We ran DFT-r2SCAN on SrAlB3O6F2 (P21/c) and found that its elastic constant (C11) is 78.5 GPa, its elastic constant (C12) is 63.5 GPa, its elastic constant (C13) is 41.1 GPa, its elastic constant (C22) is 151 GPa, its elastic constant (C23) is 45.1 GPa and its elastic constant (C33) is 104 GPa.
We ran DFT-r2SCAN on gamma′-Fe4N (Pm-3m) and found that its nearest neighbours (Fe–N) is 1.90 Å and its nearest neighbours (Fe–Fe) is 2.68 Å.
We ran r²SCAN+rVV10 on CsAgHfS3 (P21/m) and found that its computed least direct gap with spin-orbit coupling is 1.29 eV.
We ran DFT-r2SCAN on SrY12Ni6 (Im-3) and found that its states at the Fermi level per eV per atom of its element (Y 4d) is 0.53, its states at the Fermi level per eV per atom of its element (Sr 4d) is 0.44 and its states at the Fermi level per eV per atom of its element (Ni 3d) is 0.17.
When RbBaUBr6 (P-31c) is calculated with r²SCAN+U, the electrons per atom (filled shells, Rb 4p) is 6.0, the band centre from the valence band top (filled shells, Rb 4p) is -11.37 eV, the electrons per atom (filled shells, Ba 5p) is 6.0, the band centre from the valence band top (filled shells, Ba 5p) is -13.42 eV, the electrons per atom (filled shells, U 6d) is 1.7 and the electrons per atom (filled shells, U 5f) is 3.2.
We ran DFT-r2SCAN on the 119Sn Mössbauer spectrum of Sr2La4Sn3O2 (I4/mmm) and found that its mean isomer shift against CaSnO3 or SnO2 is 1.88 mm/s.
When Sr2ScPaS6 (P21/c) is calculated with r²SCAN+rVV10, the computed least direct gap with spin-orbit coupling is 2.06 eV.
When Ba2MgPt3Ga4 (P-4m2) is calculated with DFT-r2SCAN, the interband ε2 (0.5 eV) is 77, the interband ε2 (0.75 eV) is 44, the interband ε2 (1 eV) is 28, the interband ε2 (1.25 eV) is 19, the interband ε2 (1.5 eV) is 21 and the interband ε2 (2 eV) is 15.